Calculated properties

[r2SCAN shifted to the HSE06 gap] BaCaMgF6 in P-31c: onset of direct absorption at 1 per μm = 9.09 eV, calculated onset above band gap = 0.23 eV, onset of direct absorption at 10 per μm = 9.66 eV, direct absorption at 589 nm = 0.00 per μm, efficiency of an ideal solar cell 0.5 μm thick by direct absorption = 0.0 %
[r2SCAN+rVV10 shifted to the HSE06 gap] C10H8Cl4N2Zn in P-1: onset of direct absorption at 1 per μm = 4.67 eV, calculated onset above band gap = 0.18 eV, onset of direct absorption at 10 per μm = 4.75 eV, direct absorption at 589 nm = 0.00 per μm, efficiency of an ideal solar cell 0.5 μm thick by direct absorption = 0.0 %
[r2SCAN+rVV10 shifted to the HSE06 gap] C7H5Cl5OTi in P-1: onset of direct absorption at 1 per μm = 3.10 eV, calculated onset above band gap = 0.03 eV, onset of direct absorption at 10 per μm = 3.25 eV, direct absorption at 589 nm = 0.00 per μm, efficiency of an ideal solar cell 0.5 μm thick by direct absorption = 3.5 %
[r2SCAN+rVV10 shifted to the HSE06 gap] LaAuS2 in Pc: onset of direct absorption at 1 per μm = 2.89 eV, calculated onset above band gap = 0.32 eV, onset of direct absorption at 10 per μm = 3.69 eV, direct absorption at 589 nm = 0.00 per μm, efficiency of an ideal solar cell 0.5 μm thick by direct absorption = 5.1 %
[r2SCAN+rVV10 shifted to the HSE06 gap] C3HI2NS in P2_1/c: onset of direct absorption at 1 per μm = 3.95 eV, calculated onset above band gap = 0.13 eV, onset of direct absorption at 10 per μm = 4.11 eV, direct absorption at 589 nm = 0.00 per μm, efficiency of an ideal solar cell 0.5 μm thick by direct absorption = 0.0 %
[r2SCAN+rVV10 shifted to the HSE06 gap] BaMgBr4 in I4_1/a: onset of direct absorption at 1 per μm = 5.57 eV, calculated onset above band gap = 0.06 eV, onset of direct absorption at 10 per μm = 6.10 eV, direct absorption at 589 nm = 0.00 per μm, efficiency of an ideal solar cell 0.5 μm thick by direct absorption = 0.0 %
[r2SCAN shifted to the HSE06 gap] Tb2Cu(SO4)2(TeO3)2 in P-1 (remark: 4f levels left out): onset of direct absorption at 1 per μm = 4.68 eV, calculated onset above band gap = 0.33 eV, onset of direct absorption at 10 per μm = 6.53 eV, direct absorption at 589 nm = 0.00 per μm, efficiency of an ideal solar cell 0.5 μm thick by direct absorption = 0.0 %
[r2SCAN shifted to the HSE06 gap] K2Sn(AsO4)2 in P-3: onset of direct absorption at 1 per μm = 5.75 eV, calculated onset above band gap = 0.72 eV, onset of direct absorption at 10 per μm = 6.01 eV, direct absorption at 589 nm = 0.00 per μm, efficiency of an ideal solar cell 0.5 μm thick by direct absorption = 0.0 %